DFT results

PBEsol run on Ba2Al2O5 (space group P4/mmm), at 5 GPa (remark: doubtful) finished: orientationally averaged effective hole mass (harmonic average) = 0.945 m₀
LDA run on post-perovskite CaPtO3 (remark: doubtful) finished: orientationally averaged effective hole mass (harmonic average) = 1.954 m₀
rVV10 run on RbPaF6 (space group Cmme) (remark: doubtful) finished: orientationally averaged effective hole mass (harmonic average) = 4.682 m₀
r2SCAN run on Ag2GeS3 (space group Cc) finished: orientationally averaged effective hole mass (harmonic average) = 0.504 m₀
LMBJ run on AgHgSI (space group Pmma) finished: orientationally averaged effective hole mass (harmonic average) = 1.461 m₀
rev-vdW-DF2 run on B2S2O9 (space group C2), P = 6 GPa finished: orientationally averaged effective hole mass (harmonic average) = 2.350 m₀
PBEsol run on Cd2Mg6S5Te3 (space group P3m1), +1% biaxial strain in the (0001) plane, other dimensions held finished: orientationally averaged effective hole mass (harmonic average) = 0.332 m₀, E(ε) − E(0) = 1.622 meV/atom, average in-plane stress (tensile positive) = 1.052 GPa
TASK run on Cs2PbHgCl6 (space group Fm-3m), -2.4% uniaxial strain along [111] finished: orientationally averaged effective hole mass (harmonic average) = 0.498 m₀
LDA run on r-BN (space group R3m), shear strain of +4.5% between the [1-100] and [11-20] directions (remark: doubtful) finished: orientationally averaged effective hole mass (harmonic average) = 0.895 m₀
r2SCAN run on Y3TaO7 (space group Cmcm), shear strain of +6.75% between the [001] and [100] directions finished: orientationally averaged effective hole mass (harmonic average) = 1.873 m₀, E(ε) − E(0) = 19.28 meV/atom, τ = 6.924 GPa
r2SCAN+D3(BJ) run on Si2H4O2SSe (space group Pc), P = 2 GPa finished: orientationally averaged effective hole mass (harmonic average) = 2.537 m₀
LDA run on CaSnCl4 (space group C2/m) (remark: doubtful) finished: orientationally averaged effective hole mass (harmonic average) = 1.069 m₀
LMBJ run on ordered Cd0.25Hg0.25Zn0.5S (space group Pm) (remark: doubtful) finished: orientationally averaged effective hole mass (harmonic average) = 0.621 m₀
r2SCAN-L run on CsLi2Br3 (space group P-4m2) (remark: doubtful) finished: orientationally averaged effective hole mass (harmonic average) = 1.839 m₀
PBEsol run on As2SeO6 (space group Ccce) finished: orientationally averaged effective hole mass (harmonic average) = 0.885 m₀, 50th-percentile optical transition energy = 5.198 eV
TM run on anti-La2O3-type Mg3N2, biaxially strained by +1.5% in the (11-20) plane finished: orientationally averaged effective hole mass (harmonic average) = 0.380 m₀, E(ε) − E(0) = 3.041 meV/atom, average in-plane stress (tensile positive) = 2.931 GPa
PBEsol run on Sr2TeSe (space group P4/mmm) finished: orientationally averaged effective hole mass (harmonic average) = 0.230 m₀
PBEsol+D3(BJ) run on BaSiTe3 (space group C2/m) (remark: doubtful) finished: orientationally averaged effective hole mass (harmonic average) = 0.461 m₀
r2SCAN run on Sr4Bi2S (space group I4/mmm) finished: orientationally averaged effective hole mass (harmonic average) = 0.244 m₀, modulus of rigidity (Hill average) = 20.55 GPa, Young's modulus E in the Hill approximation = 51.26 GPa, Hill-averaged Poisson ratio = 0.247, longitudinal wave velocity of the polycrystalline aggregate = 3.500 km/s
rVV10 run on SiCl2F3I (space group Cmce), P = 2 GPa finished: orientationally averaged effective hole mass (harmonic average) = 1.100 m₀
PBEsol run on NaLiZrF6 (space group P312), using the NaLiTiF6 cell parameters (remark: doubtful) finished: orientationally averaged effective hole mass (harmonic average) = 2.128 m₀
PBEsol run on ordered Ba0.5Sr0.5Se0.5Te0.5 (space group R3m) finished: orientationally averaged effective hole mass (harmonic average) = 0.408 m₀
r2SCAN run on Ag2MnTeO6 (space group R3) (remark: doubtful) finished: orientationally averaged effective hole mass (harmonic average) = 2.137 m₀
MN15-L run on 2H-BaNiO3, biaxially strained by +2% in the (0001) plane (remark: doubtful) finished: orientationally averaged effective hole mass (harmonic average) = 2.599 m₀
PBEsol run on ScYSe3 (space group P21/m) finished: orientationally averaged effective hole mass (harmonic average) = 0.423 m₀, modulus of rigidity (Hill average) = 22.40 GPa, Young's modulus E in the Hill approximation = 55.52 GPa, Hill-averaged Poisson ratio = 0.239, longitudinal wave velocity of the polycrystalline aggregate = 3.692 km/s
PBEsol run on Mg3Hg2Zn3S8 (space group P3m1) finished: orientationally averaged effective hole mass (harmonic average) = 0.488 m₀
r2SCAN run on Cu3AgTiTe4 (space group I222) finished: orientationally averaged effective hole mass (harmonic average) = 1.212 m₀
SCAN+rVV10 run on Al5As3Se3 (space group Pmm2) finished: orientationally averaged effective hole mass (harmonic average) = 0.975 m₀
r2SCAN run on C4H5N3O2 (space group P1), uniaxial ε_[010] = +2%, ε_⊥ = 0 finished: orientationally averaged effective hole mass (harmonic average) = 1.722 m₀
PBEsol+D3(BJ) run on ordered In0.125Ga0.875Se0.875S0.125 (space group P3m1), biaxially strained by +2% in the (0001) plane finished: orientationally averaged effective hole mass (harmonic average) = 0.189 m₀
PBEsol+D3(BJ) run on C5H5ClIAs (space group P2_1/m), P = 2 GPa finished: orientationally averaged effective hole mass (harmonic average) = 2.407 m₀
BLYP+D3 run on Sr2CaNSb (space group Imma) (remark: doubtful: the gap is so narrow that the bands may be inverted) finished: orientationally averaged effective hole mass (harmonic average) = 0.175 m₀